{"compound": "GaSb", "space_group": "No. 216", "system": "under [100] uniaxial tensile stress", "method": "DFT (PBEsol)", "remark": "not checked against measurements", "engineering tensile strain at the peak stress [%]": 25}
{"compound": "AlN", "space_group": "No. 186", "system": "ordered alloy with B on 1 of 8 Al sites, hexagonal wurtzite, P3m1-symmetric Al7BN8 cell with no net charge, stretched along [0001], free of lateral and shear stress", "method": "DFT (PBEsol)", "remark": "not checked against measurements; the structure may change to another form before the highest stress; earlier instabilities weren't tested", "engineering tensile strain at the peak stress [%]": 21.2, "change in the ideal tensile strength from the pure host's [%]": -19.2}